Formula, Space group, System, Theory, Remark, Result
Cl-for-Se substitution in a freestanding 1T-phase ZrSe₂ monolayer, -, -, rev-vdW-DF2, depends on the cell's size; not checked against measurements, formation enthalpy of the neutral defect with respect to Cl₂(g) and Se(s) -1.00 eV
non-crystalline In–Ga–Zn oxide with [In]:[Ga]:[Zn] = 2:1:1, -, "O atom (bonded to 1 In and 2 Ga; 3.00 Å from the defect) at interstitial H (charge -1; as a hydroxyl; nearest metals Ga at 2.5 Å, Ga at 2.6 Å, In at 2.8 Å, Ga at 3.1 Å and Ga at 3.1 Å)", HSE06 on r²SCAN geometries, "such values missed their lab check; a learned potential made the glass; it may ionize in a larger cell; metals trap two of the electrons, and in HSE06 such forms are almost never as stable as charge +1; includes a lasting rearrangement of the glass", ¹⁷O quadrupole coupling constant (C_Q) 4.59 MHz
reaction cyclo[C(C)CHCHCHCH]* → CHCHCHC(C)CH* on Ni-terminated δ-Ni2Si(100) (axes b < a < c), -, -, optB88-vdW//rev-vdW-DF2, the same calculation in rev-vdW-DF2 missed its lab check, "E_TS − E_IS, with the adsorbed reactant as initial state 1.62 eV"
one hydrogen atom at an oxygen vacancy site in amorphous InGaZnO₄ with a low density of 5.53 g/cm³, -, "H attached to Ga at a distance of 1.54 Å, q = 0, no O closer to H than the one at 2.76 Å", DFT-r2SCAN, a learned potential made the glass, Bader charge of H -0.36 e
"vacancy-compensated Nd-doped HfO₂ (monoclinic, P21/c) with 6.25% Nd on cation sites and 1.56% vacancies on O sites", -, "0 GPa, Hf₃₀Nd₂O₆₃ quasirandom supercell, single configuration", r²SCAN+rVV10, -, "Z*(Nd), mean 4.13 e; Z*(Hf), mean 5.11 e; Z*(O), mean -2.57 e"
reaction 9 AlH3(N(CH3)3)(g) + Co2(CO)8(g) → Co2Al9(s) + 9 N(CH3)3(g) + 8 CO(g) + 27/2 H2(g), -, -, ωB97M(2) with measured sublimation enthalpies and rev-vdW-DF2's formation energy of the solid, the same calculation in ωB97M-V missed its lab check, reaction enthalpy at 298 K 6.33 eV
polar orthorhombic (Pca21) ZrO2 with Al on 6.25% of the cation sites and compensating vacancies on 1.56% of the O sites, -, "clamped to the polar phase's (001) plane at -1% biaxial strain, in its own lowest orientation, one quasi-random Zr30Al2O63 cell", r²SCAN+rVV10, not checked against measurements, energy relative to the polar orthorhombic Pca2_1 film 0.0 meV per formula unit
the reaction CH2CH* + O* → CH2C* + OH* on W(110), -, -, harmonic transition-state theory on r²SCAN+rVV10//rev-vdW-DF2, the same calculation in rev-vdW-DF2 missed its lab check on barriers, "log10 of the forward rate constant in s⁻¹ at 200 °C, per site at unit coverages -4.2; log10 of the forward rate constant in s⁻¹ at 300 °C, per site at unit coverages -1.1; log10 of the forward rate constant in s⁻¹ at 400 °C, per site at unit coverages 1.0; 300 °C reverse rate constant per site at unit coverages, log10(k/s⁻¹) 8.3"
Ru, "P6₃/mmc, hexagonal", "under uniaxial strain perpendicular to (101̄0), in-plane lattice parameters fixed", RPBE, -, true stress at 1.2% tensile strain 6.12 GPa; true stress at 3% tensile strain 14.2 GPa; true stress at 6% tensile strain 25.1 GPa; true stress at 9% tensile strain 33.0 GPa; true stress at 12% tensile strain 38.5 GPa
4H-CSi, -, "Laᵢ migration, path: the lowest for long-range travel within one plane, charge +3", DFT-r2SCAN, not checked against measurements, "lowest principal component of the activation elastic dipole tensor, transition state minus the orientation average of the ground state (positive if the crystal expands) -18.5 eV; middle eigenvalue of ΔP = P_saddle − ⟨P_ground state⟩, with ⟨ ⟩ the average over orientations (positive for lattice expansion) -5.3 eV; largest principal value of the saddle-point elastic dipole tensor relative to the orientationally averaged ground-state dipole tensor (positive for lattice expansion) 15.2 eV"
zinc-blende CdS, -, Ag_Cd, DFT-r2SCAN, -, no. of unpaired electrons for defect charge 0 1; no. of unpaired electrons for defect charge -1 0.0
potassium interstitial in amorphous SiOCN with 11% hydrogen, -, midgap Fermi level, PBEsol on r²SCAN geometries, not checked against measurements; the glass is a bond-switching model, thermodynamically stable charge state 1 e